Calculated properties

Q: What does HSE06-D3(BJ)//r²SCAN+rVV10 give for the etch step (*N)SiF3 + HF(g) + HF(g) → *NH + HF(g) + SiF4(g) (HF breaking the last Si-N back bond, with a second HF as the proton's relay; once the site has reacted with 2 HF) on β-Si₃N₄(0001) at surface densities of 6.0 F nm⁻² and 6.0 NH nm⁻² (simulation box with 1.50 nm² in-plane area) (remark: not checked against measurements)?
A: The co-adsorption energy of both molecules before reaction (negative if bound) is -0.78 eV, the reaction energy (from the separated reactants to the separated products) is -0.72 eV, the reaction energy (from the separated reactants to the adsorbed products, before desorption) is -1.32 eV and the desorption energy of both gaseous products is 0.60 eV.

Task: estimate the rev-vdW-DF2//r²SCAN+rVV10 result for the etch step (*O)3Si(NH2) + HF(g) + HF(g) → (*O)2SiF(NH2) + *OH + HF(g) (HF breaking the Si-O back bond, with a second HF as the proton's relay) on α-cristobalite SiO₂(101) with 4.9 NH₂ per 100 Å² (simulation box with 1.63 nm² in-plane area) (remark: not checked against measurements; the surface is metastable, as it has a lower form).
Answer: co-adsorption energy of both molecules before reaction (negative if bound) -1.39 eV, reaction energy (from the separated reactants to the separated products) 0.50 eV, reaction energy (from the separated reactants to the separated products, at the best site found) -0.47 eV and reaction energy (from the separated reactants to the adsorbed products, before desorption) -0.09 eV